Cs2SrPbCl6 [Fm-3m] by r2SCAN+rVV10 -> average Bader volume of Cs 43.7 Å³, average Bader volume of Sr 17.7 Å³, average Bader volume of Pb 22.7 Å³, average Bader volume of Cl 37.5 Å³